First-principles data

When tetragonal ZrTaIr2 (P4/mmm, tetragonal) is calculated with optB88-vdW, the D(E) averaged from about 0.2 eV below to about 0.2 eV above EF is 0.805 states/eV per atom and the mean carrier speed at the Fermi energy is 3.928 10⁵ m/s. When a neutral H interstitial in La8As3PS4 (R-3m) (32-atom cell) is calculated with PBEsol, the D(E) averaged from about 0.4 eV below to about 0.4 eV above EF is 0.366 states/eV per atom. We ran rVV10 on monoclinic ScBiSb2Se6 (Cm, monoclinic) (remark: without LO-TO splitting) and found that its maximum zone-center phonon frequency (no LO-TO splitting) is 223 cm⁻¹. When N substituting for S (N(S)) (next to 1 Cd and 3 Mg) in monoclinic Mg2Cd3S3Se2 (Cm, monoclinic) (substituted fraction x = 1/9) is calculated with HSE06, the calculated HOMO-LUMO gap is 0.000 eV. We ran HSE06 on a neutral Te vacancy defect (Vac(Te)) in a sheet of SnTeS4 (36-atom supercell) and found that its calculated largest Eg near the Fermi energy is 0.919 eV and its calculated HOMO-LUMO gap is 0.275 eV. We ran LAK on monoclinic In5GaP4As2 (Cm, monoclinic) (remark: doubtful: it includes the strain energy of another functional's geometry) and found that its E_form is -0.5 eV/atom. When rhombohedral lithium chromate (Li2CrO4) (R-3, rhombohedral) is calculated with HSE06, the calculated largest Eg near the Fermi energy is 4.551 eV and the calculated HOMO-LUMO gap is 4.551 eV. When orthorhombic LaNi2In (Pmma, orthorhombic) is calculated with r2SCAN, the lattice constant a is 5.269 Å, the unit cell dimension b is 4.104 Å and the cell parameter along the c axis is 7.162 Å. We ran r2SCAN+rVV10 on a neutral La vacancy defect (Vac(La)) in triclinic La2ScFeO6 (P-1, triclinic) (30-atom supercell) (remark: not the ground state) and found that its total spin moment ms of the cell is 12 μ_B and its largest on-site spin moment is 3.263 μ_B. When the (11-20) surface plane of hexagonal palladium sulfide (PdS) (P6_3/mmc, hexagonal) (thickness t = 7.2 Å) is calculated with r2SCAN, the D(E) averaged from about 0.2 eV below to about 0.2 eV above EF is 0.528 states/eV per atom. We ran r2SCAN on Au3SnBi2 (Fmmm) and found that its lattice constant a is 5.831 Å, its unit cell dimension b is 5.821 Å, its cell parameter along the c axis is 17.52 Å, its mass density is 12.59 g cm⁻³, its average nearest-neighbour interatomic distance is 2.872 Å and its average distance from Bi to its 6 nearest neighbors is 2.927 Å. When a neutral B vacancy defect (Vac(B)) (next to 2 As and 2 P) in orthorhombic B4P2AsSb (Pmm2, orthorhombic) (32-atom supercell) is calculated with CAM-B3LYP, the calculated HOMO-LUMO gap is 0.000 eV. When the (100) surface of Hg2ZnS3 (Cmc21) (12.1 Å film) is calculated with PBEsol+SOC (remark: doubtful: it includes the strain energy of another functional's geometry), the surface energy is 0.2 J/m2. When the cubic Rb2ReI6(111) surface (Fm-3m, cubic) (thickness t = 6.5 Å) is calculated with PBEsol (remark: not the ground state), the ionization potential (IP) is 5.4 eV. We ran HSE06 on Ba2GaSn6 (Fm-3m) and found that its calculated band gap is 0.0 eV. We ran r2SCAN on C substituting for N (6-fold site) in Ba2VN3 (Cmcm) (1 in 18) and found that its lattice constant a is 12.02 Å, its unit cell dimension b is 6.523 Å, its cell parameter along the c axis is 5.884 Å, its average bond length at the dopant site (2 nearest neighbors) is 1.922 Å and its change in cell volume per atom is 0.802 %.